PBEsol+D3 predicts that orthorhombic SnSTe [I212121, no. 24] (ε = -3% along [100], all other strain components zero) (remark: doubtful: it relaxed to a cell whose proportions differ from the given one's by over 8%) has a calculated band gap of 0.20 eV.
PBEsol predicts that Cs2KOI [P4/mmm] (remark: without LO-TO splitting) has a top optical phonon of 197 cm-1.
PBEsol+U+SOC gives trigonal Li2NiO2 [P-3m1, no. 164] a net moment of 0.40 μB/atom.
LDA predicts that orthorhombic Cs2Ag2TiTe4 [C222, no. 21] (remark: doubtful) has a mean electronic relative permittivity of 6.540 and a long-wavelength refractive index (mean over directions) of 2.557.
LAK predicts that Sc2Co3Pt [R-3m] has a net moment of 0.58 μB/atom.
HISS predicts that tetragonal Ti3NiRh2 [P4/mmm, no. 123] (at the lattice parameters of Ti3IrRh2) has a calculated band gap of 0.00 eV.
MACE-MPA-0+D3(BJ) (machine-learned potential) gives triclinic Li2TlBiI4Br2 [P1, no. 1] a bulk modulus of 14 GPa.
PBEsol predicts that trigonal YSc5N6 [P-3m1, no. 164] has a density of states within about 0.4 eV of the Fermi level of 0.043 states/eV per atom, a shear modulus (Hill average) of 155.3 GPa, a Young's modulus (Hill average) of 371.5 GPa, an elastic constant C11 of 408.6 GPa, an elastic constant C12 of 101.6 GPa and an elastic constant C13 of 98.00 GPa.
evGW@r2SCAN predicts that LiHfPtGa [F-43m] has a calculated band gap of 1.92 eV.
r2SCAN gives tetragonal ZrMoN [P4/nmm, no. 129] (under an applied pressure of 12 GPa) a calculated band gap of 0.00 eV.
LDA gives tetragonal In3O4I [P4/mmm, no. 123] (at the lattice parameters of Bi3O4I) a density of states within about 0.2 eV of the Fermi level of 0.116 states/eV per atom.
HSE06 gives tetragonal Sr3ZnO4 [I-42m, no. 121] a calculated smallest direct gap of 3.774 eV.
rVV10 gives rhombohedral BaSeSO6 [R3, no. 146] (-0.8% (0001) biaxial strain) (remark: without LO-TO splitting) a top optical phonon of 1167 cm-1.
r2SCAN gives monoclinic ordered PbS0.25Te0.75 [C2/m, no. 12] ([010] axis strained uniaxially by -0.75%) (remark: without LO-TO splitting) a top optical phonon of 156 cm-1.
r2SCAN+D3(BJ) predicts that orthorhombic BaCaSn2O6 [Imm2, no. 44] has a mean electron mass of 0.33 m_e.
PBEsol gives rhombohedral CsNa2BiBr6 [R3, no. 146] (+1.2% (0001) biaxial strain) a lowest optical phonon at the zone centre (negative if imaginary) of 29.42 cm⁻¹, a mean electronic relative permittivity of 3.452, a long-wavelength refractive index (mean over directions) of 1.858 and a birefringence (extraordinary less ordinary index) of -0.015.